Calculated properties

compound  symmetry  case  theory  remark  result
Sr9Cu2Zn4O14  C2/m  electrons  r²SCAN+SOC  -  Seebeck coefficient at 300 K (doping 1e+18 per cm³) -444 μV/K; Seebeck coefficient at 300 K (doping 1e+19 per cm³) -251 μV/K; Seebeck coefficient at 300 K (doping 1e+20 per cm³) -92 μV/K
orthorhombic Sr₃Se₂S  Immm  negative charge carriers (e⁻)  HSE06+SOC  -  Seebeck coefficient at 300 K (doping 1e+18 per cm³) -489 μV/K; Seebeck coefficient at 300 K (doping 1e+19 per cm³) -294 μV/K; Seebeck coefficient at 300 K (doping 1e+20 per cm³) -120 μV/K; Seebeck coefficient at 300 K (doping 1e+21 per cm³) -29 μV/K
WTe2  Pmn21  electrons  r²SCAN+SOC  The undoped crystal's own electrons and holes change the coefficient by 10 μV/K or more up to 10²⁰ per cm³ at 300 K, up to 10²⁰ at 600 K and up to 10²¹ at 900 K, and the second set's often at heavier doping and lower temperature too. Those values hang on the overlap, and on giving electrons and holes the same relaxation time. r2SCAN can close a real gap. HSE06 gives these bands no gap  Seebeck coefficient at 300 K (doping 1e+18 per cm³) -19 μV/K; Seebeck coefficient at 300 K (doping 1e+19 per cm³) -22 μV/K; Seebeck coefficient at 300 K (doping 1e+20 per cm³) -49 μV/K; Seebeck coefficient at 300 K (doping 1e+21 per cm³) -26 μV/K
tetragonal Hf₂ZrNi₄Bi₄  I4̄2m  negative charge carriers (e⁻)  HSE06+SOC  -  Seebeck coefficient at 300 K (doping 1e+18 per cm³) -481 μV/K; Seebeck coefficient at 300 K (doping 1e+19 per cm³) -291 μV/K; Seebeck coefficient at 300 K (doping 1e+20 per cm³) -141 μV/K; Seebeck coefficient at 300 K (doping 1e+21 per cm³) -47 μV/K